Formula	Space group	Method	Remark	Result
Ba2In2O5	Ima2, No. 46	DFT (r2SCAN)	-	gap slope with pressure 8.3 meV/GPa; calculated gap slope with log volume -0.86 eV; calculated least direct gap slope with log volume -0.86 eV; hydrostatic bulk modulus 103 GPa
Ga2Al4O9	P-3c1, No. 165	DFT (r2SCAN)	-	gap slope with pressure 47.7 meV/GPa; calculated gap slope with log volume -11.9 eV; calculated least direct gap slope with log volume -12.0 eV; hydrostatic bulk modulus 249 GPa
GaHfMoO6	P4_2nm, No. 102	r2SCAN+U	-	gap slope with pressure 0.7 meV/GPa; calculated gap slope with log volume -0.16 eV; calculated least direct gap slope with log volume -0.13 eV; log moment slope with log volume 0.43; hydrostatic bulk modulus 230 GPa
PdPtSbO6	C2/c	DFT (r2SCAN)	-	gap slope with pressure 6.8 meV/GPa; calculated gap slope with log volume -1.06 eV; calculated least direct gap slope with log volume -0.89 eV; log moment slope with log volume 0.97; hydrostatic bulk modulus 156 GPa
CuMg14NiO16	Pmmm, No. 47	r2SCAN+U	-	gap slope with pressure -8.4 meV/GPa; calculated gap slope with log volume 1.42 eV; log moment slope with log volume 0.19; hydrostatic bulk modulus 169 GPa
C10H8Cl2O3	Cc, No. 9	r2SCAN+rVV10	-	gap slope with pressure -175 meV/GPa; calculated gap slope with log volume 2.25 eV; calculated least direct gap slope with log volume 0.81 eV; hydrostatic bulk modulus 12.9 GPa
Zn3ScAlO6	R3m, No. 160	DFT (r2SCAN)	-	gap slope with pressure 16.7 meV/GPa; calculated gap slope with log volume -2.92 eV; calculated least direct gap slope with log volume -2.92 eV; hydrostatic bulk modulus 175 GPa
La2MgHfO6	R-3, No. 148	DFT (r2SCAN)	-	gap slope with pressure 6.0 meV/GPa; calculated gap slope with log volume -0.91 eV; calculated least direct gap slope with log volume -1.13 eV; hydrostatic bulk modulus 151 GPa
Li4AlSbO6	C2, No. 5	DFT (r2SCAN)	-	gap slope with pressure 46.6 meV/GPa; calculated gap slope with log volume -5.22 eV; calculated least direct gap slope with log volume -5.07 eV; hydrostatic bulk modulus 112 GPa
NaCN2H	Pbcm, No. 57	DFT (r2SCAN)	-	gap slope with pressure 109 meV/GPa; calculated gap slope with log volume -3.12 eV; calculated least direct gap slope with log volume -3.12 eV; hydrostatic bulk modulus 28.6 GPa
Gd6MoO12	R-3, No. 148	DFT (r2SCAN)	-	gap slope with pressure -18.6 meV/GPa; calculated gap slope with log volume 2.77 eV; calculated least direct gap slope with log volume 2.81 eV; log moment slope with log volume 0.02; hydrostatic bulk modulus 149 GPa
Sm2Ti2O5S2	I4/mmm, No. 139	DFT (r2SCAN)	4f levels left out	gap slope with pressure 2.6 meV/GPa; calculated gap slope with log volume -0.35 eV; calculated least direct gap slope with log volume -0.35 eV; hydrostatic bulk modulus 138 GPa
AgCrSnS4	Imma, No. 74	DFT (r2SCAN)	-	gap slope with pressure 14.5 meV/GPa; calculated gap slope with log volume -1.13 eV; calculated least direct gap slope with log volume -1.13 eV; log moment slope with log volume 0.46; hydrostatic bulk modulus 78.4 GPa
ThV2O7·2H2O	P-1, No. 2	DFT (r2SCAN)	-	gap slope with pressure 0.3 meV/GPa; calculated gap slope with log volume -0.01 eV; calculated least direct gap slope with log volume 0.21 eV; hydrostatic bulk modulus 49.8 GPa
C20H44Li2N4	P-1, No. 2	r2SCAN+rVV10	-	gap slope with pressure 216 meV/GPa; calculated gap slope with log volume -2.44 eV; calculated least direct gap slope with log volume -2.58 eV; hydrostatic bulk modulus 11.3 GPa
C14H9BrOS	P2_1, No. 4	r2SCAN+rVV10	-	gap slope with pressure -107 meV/GPa; calculated gap slope with log volume 1.39 eV; calculated least direct gap slope with log volume 1.50 eV; hydrostatic bulk modulus 12.9 GPa